Calculated properties

| compound | space group | case | functional | remark | result |
|---|---|---|---|---|---|
| MoCr | Pm-3m, no. 221 | - | PBEsol | - | formation energy 0.06 eV per atom |
| Nb$_5$In$_2$ | C2/m, no. 12 | (100) face, 9.9 Å film | r2SCAN | - | mean distance to the nearest neighbour 2.795 Å; distance between the film's outermost nuclei 8.611 Å; shortest distance between two atoms 2.695 Å |
| In$_3$Al$_2$B$_3$P$_8$ | P222, no. 16 | - | MACE-MPA-0 (machine-learned potential) | - | formation energy -0.10 eV per atom |
| Zr$_6$BI$_{12}$ | R-3, no. 148 | Nb$_\text{Zr}$, 1 in 12 | HSE06 | doubtful: the average over energy may be far from the value at the Fermi level itself, and can even change the other way | density of states within about 0.4 eV of the Fermi level 0.135 states/eV per atom |
| Ti$_2$Mo$_5$ | R-3m, no. 166 | (0001) face, 12.7 Å film | HSE06 | - | density of states within about 0.2 eV of the Fermi level 0.653 states/eV per atom |
| Ti$_2$WRu | P4/mmm, no. 123 | (110) face, 4.3 Å film | r2SCAN | - | mean distance to the nearest neighbour 2.547 Å; distance between the film's outermost nuclei 2.381 Å; shortest distance between two atoms 2.537 Å |
| ScInCrF$_6$ | C2, no. 5 | V$_\text{F}^{×}$ (site 3 of 3), 27-atom cell, from the pure elements | optPBE-vdW | doubtful: it includes the strain energy of another functional's geometry | formation energy 5.70 eV |
| Sn$_3$SiS$_6$ | R3, no. 146 | - | rev-vdW-DF2 | - | volume 23.4 Å³ per atom |
| Rb$_2$CdCl$_2$Br$_2$ | I4/mmm, no. 139 | (100) face, 10.4 Å film | BEEF-vdW | - | ionization energy 6.31 eV |
| AuHf | P4/nmm, no. 129 | (001) face, 18.8 Å film | PET-MAD-S 1.6 (machine-learned potential) | - | surface energy 2.71 J/m² |
| Cs2WClBr5 | I4mm | neutral W-on-Br antisite (site 1 of 2), 36-atom cell, from the pure elements | rev-vdW-DF2 | doubtful: it includes the strain energy of another functional's geometry | formation energy 7.29 eV |
| Ca$_2$CuO$_3$ (dicalcium cuprate) | Immm, no. 71 | Te$_\text{Cu}$, 1 in 5 | r²SCAN+SOC | - | density of states within about 0.4 eV of the Fermi level 0.134 states/eV per atom |
| Ba$_2$MgAl$_7$ | P-4m2, no. 115 | - | r2SCAN | - | density of states within about 0.4 eV of the Fermi level 0.268 states/eV per atom |
| MgCdZnSe3 | P3m1 | P substituting for Se (next to 1 Cd and 3 Mg), 1 in 12 | PBEsol+D3(BJ) | doubtful: the moment doesn't fit the electron count, so bands are partly filled on this k-mesh | net spin moment of the cell 0.615 μB; largest spin moment on one atom 0.152 μB |
| Ba2Mg6Ge3 | P31m | Si substituting for Ge, 1 in 9 | PBEsol | - | substitution energy 0.42 eV |
| ThCrS$_3$ | Pnma, no. 62 | (001) face, 11.7 Å film | r2SCAN | not the ground state | density of states within about 0.2 eV of the Fermi level 0.147 states/eV per atom; spin polarisation near the Fermi level 99.67 %; largest spin moment on one atom 3.455 μB |